DFT (r2SCAN) predicts that HfRuRhSn (space group I-4m2) has a convex hull distance ΔE<sub>hull</sub> of 40 meV/atom, a cohesion energy of 6.06 eV atom⁻¹, an electronic DOS g(E<sub>F</sub>) of 0.26 per eV per atom, a Sommerfeld parameter γ from the bare DOS at E<sub>F</sub> of 2.40 mJ/(mol K²), a crystallographic density D<sub>x</sub> of 12.54 g cm⁻³ and a formation enthalpy with spin-orbit coupling of -0.722 eV atom⁻¹.